Simulation summary

1. WNb (space group Pm-3m, cubic), under an applied pressure of 4 GPa: PBE density of states within about 0.2 eV of the Fermi level 0.593 states/eV per atom, mean Fermi velocity 8.087 10⁵ m/s, shear modulus (Hill average) 86.29 GPa, Young's modulus (Hill average) 232.3 GPa, elastic constant C11 399.9 GPa, elastic constant C12 177.5 GPa